DFT results

rhombohedral BaSrAuGe (space group R3m) (cell parameters taken from BaSrCuGe) was studied in r²SCAN, where its phonon resistivity ρph perpendicular to c at T = 300 K equals 35.53 micro-ohm cm, its phonon-induced electrical resistivity in the c direction at 300 K equals 147.4 micro-ohm cm, its electron-phonon coupling parameter equals 0.337 and its electronic mean free path ℓ at 300 K equals 5.906 nm.
Within r²SCAN, hexagonal ZnRh3 (space group P-6m2) is found to have a phonon resistivity ρph perpendicular to c at T = 300 K of 12.76 micro-ohm cm, a phonon-induced electrical resistivity in the c direction at 300 K of 25.97 micro-ohm cm, an electron-phonon coupling parameter of 0.381 and an electronic mean free path ℓ at 300 K of 4.607 nm.